At the DFT-r2SCAN level, tetragonal KLaO6Zr2 (P4/mmm, tetragonal) shows an enthalpy of formation of -3.48 eV atom⁻¹.
According to PET-MAD-S 1.6 (machine-learned potential), Cd2SSe (Pm) has an enthalpy of formation of -0.79 eV atom⁻¹.
At the MACE-MPA-0 (machine-learned potential) level, AlB2-type Si2Y shows an enthalpy of formation of -0.54 eV atom⁻¹.
According to PBE+U, Sb2Fe2Al2O9 (Pbam) has an enthalpy of formation of -2.29 eV atom⁻¹.
According to PBE+D3(BJ), K2CaH2Cl2 (P4/mmm) has an enthalpy of formation of -1.34 eV atom⁻¹.
At the DFT (LDA) level, CaNi2As2 (I4/mmm) (remark: doubtful: it includes the strain energy of another functional's geometry) shows an enthalpy of formation of -0.72 eV atom⁻¹.
At the DFT-PBEsol level, cubic CaLiZn2 (F-43m, cubic) shows an enthalpy of formation of -0.12 eV atom⁻¹.
According to LAK, rhombohedral ordered Ta1.5Nb1.5Ge (R32, rhombohedral) (remark: doubtful: it includes the strain energy of another functional's geometry) has an enthalpy of formation of -0.19 eV atom⁻¹.